DFT results

compound  space group  case  functional  lowest antisite pair formation energy [eV]
HfNb2C2  R-3m, rhombohedral  elements: metals  r2SCAN meta-GGA  0.31